Computed values

PBEsol gives tetragonal SbPO5 (P4/nmm, #129) an elastic stiffness constant C44 of 62.63 GPa, a maximum zone-centre vibrational frequency of the computational cell of 1131 cm^-1, a Poisson's ratio νH in the Hill approximation of 0.277, a polycrystalline P-wave velocity of 7.710 km s⁻¹, an isotropic aggregate VS of 4.281 km s⁻¹ and a ΘD (elastic) of 628.9 K. PBEsol gives cubic CaLaAuIn (F-43m, #216) an elastic stiffness constant C44 of 28.76 GPa, a ħω_p (directional average) of 4.612 eV, a (ρλ)_avg over directions of 13.27 10⁻¹⁶ Ω m², a Poisson's ratio νH in the Hill approximation of 0.347, a polycrystalline P-wave velocity of 3.276 km s⁻¹ and an isotropic aggregate VS of 1.587 km s⁻¹. PET-OMat-S (machine-learned potential) gives Hf2MoIn (P4/mmm) an elastic stiffness constant C44 of 65.30 GPa, a Poisson's ratio νH in the Hill approximation of 0.293, a polycrystalline P-wave velocity of 4.058 km s⁻¹, an isotropic aggregate VS of 2.197 km s⁻¹ and a ΘD (elastic) of 267.7 K. PET-OMat-S (machine-learned potential) predicts that tetragonal Mg2LaPt2 (I4/mmm, #139) has an elastic stiffness constant C44 of 14.72 GPa, a Poisson's ratio νH in the Hill approximation of 0.385, a polycrystalline P-wave velocity of 3.524 km s⁻¹, an isotropic aggregate VS of 1.524 km s⁻¹ and a ΘD (elastic) of 184.5 K. PET-OMAD-S (machine-learned potential) predicts that rhombohedral In2Al3AsBi4 (R3m, #160) has an elastic stiffness constant C44 of 17.38 GPa, a Poisson's ratio νH in the Hill approximation of 0.304, a polycrystalline P-wave velocity of 3.242 km s⁻¹, an isotropic aggregate VS of 1.719 km s⁻¹ and a ΘD (elastic) of 179.7 K. PET-MAD-S 1.6 (machine-learned potential) gives rhombohedral CdGaAsS (R3m, #160) an elastic stiffness constant C44 of 25.94 GPa, a Poisson's ratio νH in the Hill approximation of 0.293, a polycrystalline P-wave velocity of 4.463 km s⁻¹, an isotropic aggregate VS of 2.414 km s⁻¹ and a ΘD (elastic) of 278.1 K. PBEsol predicts that zinc-blende manganese mononitride has an elastic stiffness constant C44 of 12.28 GPa, a Poisson's ratio νH in the Hill approximation of 0.465, a polycrystalline P-wave velocity of 7.281 km s⁻¹, an isotropic aggregate VS of 1.875 km s⁻¹ and a ΘD (elastic) of 303.0 K. r2SCAN gives L12 Cu3Al (Pm-3m) an elastic stiffness constant C44 of 100.4 GPa and a Poisson's ratio νH in the Hill approximation of 0.348. PET-OMat-S (machine-learned potential) predicts that rhombohedral GaAsTe2 (R-3m, #166) has an elastic stiffness constant C44 of 42.58 GPa, a Poisson's ratio νH in the Hill approximation of 0.263, a polycrystalline P-wave velocity of 3.572 km s⁻¹, an isotropic aggregate VS of 2.026 km s⁻¹ and a ΘD (elastic) of 225.2 K. PET-OMAD-S (machine-learned potential) gives tetragonal ZrZn2Ga (I4/mmm, #139) an elastic stiffness constant C44 of 15.98 GPa, a Poisson's ratio νH in the Hill approximation of 0.373, a polycrystalline P-wave velocity of 4.172 km s⁻¹, an isotropic aggregate VS of 1.877 km s⁻¹ and a ΘD (elastic) of 247.5 K. MACE-MPA-0 (machine-learned potential) predicts that rhombohedral RbBiSeTe (R3m, #160) has an elastic stiffness constant C44 of 12.16 GPa, a Poisson's ratio νH in the Hill approximation of 0.257, a polycrystalline P-wave velocity of 2.633 km s⁻¹, an isotropic aggregate VS of 1.506 km s⁻¹ and a ΘD (elastic) of 149.9 K. SevenNet-l3i5+D3(BJ) (machine-learned potential) predicts that trigonal InSiS3 (P-31m, #162) has an elastic stiffness constant C44 of 8.65 GPa, a maximum zone-centre vibrational frequency of the computational cell of 581.8 cm^-1 and a Poisson's ratio νH in the Hill approximation of 0.275. PET-OMAD-S (machine-learned potential) gives ZrAlC2 (P4/mmm) an elastic stiffness constant C44 of 72.46 GPa, a Poisson's ratio νH in the Hill approximation of 0.272, a polycrystalline P-wave velocity of 8.079 km s⁻¹, an isotropic aggregate VS of 4.524 km s⁻¹ and a ΘD (elastic) of 664.2 K. PBEsol predicts that cubic K3SeO4H (P-43m, #215) has an elastic stiffness constant C44 of 17.03 GPa, a Poisson's ratio νH in the Hill approximation of 0.271, a polycrystalline P-wave velocity of 4.247 km s⁻¹, an isotropic aggregate VS of 2.382 km s⁻¹ and a ΘD (elastic) of 295.0 K. PET-OMAD-S (machine-learned potential) gives tetragonal Ir3Pb2Al (P4/mmm, #123) an elastic stiffness constant C44 of 7.31 GPa and a Poisson's ratio νH in the Hill approximation of 0.423. PBEsol predicts that trigonal ordered CdS0.625Te0.375 (P3m1, #156) has an elastic stiffness constant C44 of 12.71 GPa, a Poisson's ratio νH in the Hill approximation of 0.366, a polycrystalline P-wave velocity of 3.640 km s⁻¹, an isotropic aggregate VS of 1.672 km s⁻¹ and a ΘD (elastic) of 184.8 K. MACE-MPA-0 (machine-learned potential) gives tetragonal CaRhAlSi2 (I-4m2, #119) an elastic stiffness constant C44 of 64.37 GPa, a Poisson's ratio νH in the Hill approximation of 0.296, a polycrystalline P-wave velocity of 6.477 km s⁻¹, an isotropic aggregate VS of 3.485 km s⁻¹ and a ΘD (elastic) of 450.7 K. PET-OMat-S (machine-learned potential) predicts that trigonal ordered Cd0.375Zn0.625S (P3m1, #156) has an elastic stiffness constant C44 of 21.65 GPa, a Poisson's ratio νH in the Hill approximation of 0.317, a polycrystalline P-wave velocity of 4.705 km s⁻¹, an isotropic aggregate VS of 2.434 km s⁻¹ and a ΘD (elastic) of 288.0 K. PET-OMat-S (machine-learned potential) gives InGa3BSb5 (R3m) an elastic stiffness constant C44 of 22.32 GPa, a Poisson's ratio νH in the Hill approximation of 0.278, an empirical-model Hv of 3.725 GPa, a polycrystalline P-wave velocity of 3.841 km s⁻¹, an isotropic aggregate VS of 2.131 km s⁻¹ and a ΘD (elastic) of 230.4 K. PBEsol predicts that cubic Li2PdH6 (Fm-3m, #225) has an elastic stiffness constant C44 of 30.57 GPa, a Poisson's ratio νH in the Hill approximation of 0.186, a polycrystalline P-wave velocity of 4.800 km s⁻¹, an isotropic aggregate VS of 2.982 km s⁻¹ and a ΘD (elastic) of 493.0 K. PET-OMat-S (machine-learned potential) predicts that In6P2AsSb3 (P3m1) has an elastic stiffness constant C44 of 16.92 GPa, a Poisson's ratio νH in the Hill approximation of 0.294, an empirical-model Hv of 3.019 GPa, a polycrystalline P-wave velocity of 3.645 km s⁻¹, an isotropic aggregate VS of 1.968 km s⁻¹ and a ΘD (elastic) of 206.2 K. PET-OMAD-S (machine-learned potential) predicts that hexagonal ZrTi2N3 (P-6m2, #187) has an elastic stiffness constant C44 of 111.7 GPa, a Poisson's ratio νH in the Hill approximation of 0.258, a polycrystalline P-wave velocity of 8.275 km s⁻¹, an isotropic aggregate VS of 4.725 km s⁻¹ and a ΘD (elastic) of 723.5 K. PET-MAD-S 1.6 (machine-learned potential) predicts that Ta2Pd (P4/nmm) has an elastic stiffness constant C44 of 85.29 GPa, a Poisson's ratio νH in the Hill approximation of 0.362, a polycrystalline P-wave velocity of 3.902 km s⁻¹, an isotropic aggregate VS of 1.815 km s⁻¹ and a ΘD (elastic) of 236.8 K. PET-MAD-S 1.6 (machine-learned potential) predicts that trigonal FrAg3S2 (P-3m1, #164) (remark: doubtful: it relaxed to a cell whose proportions differ from the given one's by over 8%) has an elastic stiffness constant C44 of 11.83 GPa, a Poisson's ratio νH in the Hill approximation of 0.258, a polycrystalline P-wave velocity of 2.225 km s⁻¹, an isotropic aggregate VS of 1.272 km s⁻¹ and a ΘD (elastic) of 132.4 K. PET-OMAD-S+D3(BJ) (machine-learned potential) gives rhombohedral ordered ZnSe0.4Te0.6 (R3m, #160) an elastic stiffness constant C44 of 21.63 GPa, a Poisson's ratio νH in the Hill approximation of 0.316, a polycrystalline P-wave velocity of 3.972 km s⁻¹, an isotropic aggregate VS of 2.061 km s⁻¹ and a ΘD (elastic) of 235.4 K. MACE-MPA-0 (machine-learned potential) gives rhombohedral Pd2NiSn4 (R-3m, #166) an elastic stiffness constant C44 of 37.95 GPa, a Poisson's ratio νH in the Hill approximation of 0.355, a polycrystalline P-wave velocity of 3.769 km s⁻¹, an isotropic aggregate VS of 1.787 km s⁻¹ and a ΘD (elastic) of 216.7 K. MACE-MPA-0 (machine-learned potential) gives Cd2Sn2SeTe3 (R3m) an elastic stiffness constant C44 of 12.08 GPa, a Poisson's ratio νH in the Hill approximation of 0.345, a polycrystalline P-wave velocity of 2.940 km s⁻¹, an isotropic aggregate VS of 1.429 km s⁻¹ and a ΘD (elastic) of 154.7 K. PET-OMAD-S (machine-learned potential) predicts that trigonal MgCdZn4O6 (P3m1, #156) has an elastic stiffness constant C44 of 28.43 GPa, a Poisson's ratio νH in the Hill approximation of 0.380, a polycrystalline P-wave velocity of 5.646 km s⁻¹, an isotropic aggregate VS of 2.487 km s⁻¹ and a ΘD (elastic) of 360.4 K. MACE-MPA-0 (machine-learned potential) gives tetragonal ZnPtNi2N (P4/mmm, #123) an elastic stiffness constant C44 of 36.46 GPa, a maximum zone-centre vibrational frequency of the computational cell of 520.0 cm^-1, a Poisson's ratio νH in the Hill approximation of 0.356, a polycrystalline P-wave velocity of 4.594 km s⁻¹, an isotropic aggregate VS of 2.175 km s⁻¹ and a ΘD (elastic) of 322.3 K. PET-MAD-S 1.6 (machine-learned potential) gives tetragonal Pb2MgS2Se (I4/mmm, #139) an elastic stiffness constant C44 of 4.62 GPa and a Poisson's ratio νH in the Hill approximation of 0.348. PET-OMat-S (machine-learned potential) gives trigonal Sc3Zn2Ga (P-3m1, #164) an elastic stiffness constant C44 of 35.01 GPa, a Poisson's ratio νH in the Hill approximation of 0.274, a polycrystalline P-wave velocity of 5.131 km s⁻¹, an isotropic aggregate VS of 2.864 km s⁻¹ and a ΘD (elastic) of 356.6 K. PET-OMAD-S (machine-learned potential) predicts that NaInSi (P4/nmm) has an elastic stiffness constant C44 of 13.24 GPa, a Poisson's ratio νH in the Hill approximation of 0.316, a polycrystalline P-wave velocity of 3.658 km s⁻¹, an isotropic aggregate VS of 1.899 km s⁻¹ and a ΘD (elastic) of 218.2 K.